Crystal; Space group; Case; Method; Remark; A_iso(¹⁷⁷Hf) [MHz]; Axial part (A∥ − A_iso)/2 of the ¹⁷⁷Hf hyperfine tensor [MHz]
monoclinic hafnium dioxide; P2₁/c, no. 14; Y-on-Hf substitution complexed with a F-on-O substitution, charge +1, spin 1/2, on the O site with 3 Hf at a mean 2.08 Å, about C1 symmetry, nucleus: Hf with 7 O at 2.04 to 2.25 Å, 3.49 Å from the atom with the most spin; PBEsol on HSE06 geometries; the isotropic part lacks core polarization; -5.22; 0.09